{"compound": "In4GaPAs4", "space_group": "I4mm", "system": "uniaxial ε_[100] = -4.5%, ε⊥ = 0", "method": "DFT (PBE)", "mean distance to the nearest neighbour [Å]": 2.710, "shortest distance from P to its first shell of neighbours [Å]": 2.535, "longest distance from P to its first shell of neighbours [Å]": 2.836}
{"compound": "Fe4RhCo3", "space_group": "P4/mmm", "system": "-3.6% (001) biaxial strain, out-of-plane dimension fixed", "method": "DFT (PBEsol)", "mean distance to the nearest neighbour [Å]": 2.388, "shortest distance from Co to its first shell of neighbours [Å]": 2.369, "longest distance from Co to its first shell of neighbours [Å]": 2.447}
{"compound": "PbSi2Ge3", "space_group": "C222", "system": "+3% (010) biaxial strain, out-of-plane dimension fixed", "method": "DFT (PBE)", "mean distance to the nearest neighbour [Å]": 2.545, "shortest distance from Pb to its first shell of neighbours [Å]": 2.742, "longest distance from Pb to its first shell of neighbours [Å]": 2.748}
{"compound": "ZnAl", "space_group": "Fd-3m", "system": "on the lattice of LiAl", "method": "DFT (PBEsol)", "mean distance to the nearest neighbour [Å]": 2.737, "mean distance from the Zn site to its 8 nearest neighbours [Å]": 2.737}
{"compound": "BaSrTi2O6", "space_group": "Cm", "system": "+1.8% shear strain between [100] and [010]", "method": "DFT (PBE)", "mean distance to the nearest neighbour [Å]": 2.049, "shortest distance from Sr to its first shell of neighbours [Å]": 2.666, "longest distance from Sr to its first shell of neighbours [Å]": 2.987}
{"compound": "ZrCo6Ge3Si3", "space_group": "P-6m2", "system": "+2.4% (0001) biaxial strain, out-of-plane dimension fixed", "method": "r2SCAN meta-GGA", "mean distance to the nearest neighbour [Å]": 2.393, "shortest distance from Ge to its first shell of neighbours [Å]": 2.371, "longest distance from Ge to its first shell of neighbours [Å]": 2.440}
{"compound": "monoclinic aluminum orthoniobate", "space_group": "C2/m", "system": "+4.5% (100) biaxial strain, out-of-plane dimension fixed", "method": "DFT (PBE)", "mean distance to the nearest neighbour [Å]": 1.904, "shortest distance from Al to its first shell of neighbours [Å]": 1.918, "longest distance from Al to its first shell of neighbours [Å]": 2.033}
{"compound": "Mg6SnS4Te3", "space_group": "Immm", "system": "+1% (001) biaxial strain, out-of-plane dimension fixed", "method": "DFT (PBEsol)", "mean distance to the nearest neighbour [Å]": 2.675, "shortest distance from Mg to its first shell of neighbours [Å]": 2.565, "longest distance from Mg to its first shell of neighbours [Å]": 2.980}
{"compound": "Ni2Cu3Al5", "space_group": "P4/mmm", "system": "applied [001]–[100] shear of +1.5%", "method": "DFT (PBE)", "mean distance to the nearest neighbour [Å]": 2.524, "shortest distance from Al to its first shell of neighbours [Å]": 2.490, "longest distance from Al to its first shell of neighbours [Å]": 3.079}
{"compound": "HfNi2Si2", "space_group": "I4/mmm", "system": "+3% (100) biaxial strain, out-of-plane dimension fixed", "method": "DFT (PBEsol)", "mean distance to the nearest neighbour [Å]": 2.410, "shortest distance from Hf to its first shell of neighbours [Å]": 2.913, "longest distance from Hf to its first shell of neighbours [Å]": 3.156}
{"compound": "Li3Ge", "space_group": "Fm-3m", "method": "DFT (PBEsol)", "remark": "doubtful", "mean distance to the nearest neighbour [Å]": 2.685, "lattice constant a [Å]": 6.201, "mean distance from the Li site to its 8 nearest neighbours [Å]": 2.685}
{"compound": "Pt4GeSi3", "space_group": "Pm", "system": "at the lattice parameters of Ni4GeSi3", "method": "DFT (PBE)", "mean distance to the nearest neighbour [Å]": 2.348, "mean distance from the Pt site to its 10 nearest neighbours [Å]": 2.522}
{"compound": "Y3AlN4", "space_group": "R-3m", "system": "at the lattice parameters of Y3ScN4", "method": "DFT-LDA", "mean distance to the nearest neighbour [Å]": 2.345, "mean distance from the Al site to its 6 nearest neighbours [Å]": 2.242}
{"compound": "Re3Se5S", "system": "2D form", "method": "DFT (PBE)", "mean distance to the nearest neighbour [Å]": 2.478, "height between the outermost atoms [Å]": 3.637, "lattice constant a [Å]": 5.708, "mean distance from the Re site to its 6 nearest neighbours [Å]": 2.534}
{"compound": "CrTaTe4", "space_group": "P2/m", "system": "uniaxial ε_[010] = +2%, ε⊥ = 0", "method": "rev-vdW-DF2", "mean distance to the nearest neighbour [Å]": 2.733, "shortest distance from Ta to its first shell of neighbours [Å]": 2.771, "longest distance from Ta to its first shell of neighbours [Å]": 2.812}
{"compound": "TiIr2NiSi4", "space_group": "Pm", "system": "applied [100]–[010] shear of +2.25%", "method": "DFT (PBE)", "mean distance to the nearest neighbour [Å]": 2.354, "shortest distance from Ir to its first shell of neighbours [Å]": 2.321, "longest distance from Ir to its first shell of neighbours [Å]": 2.725}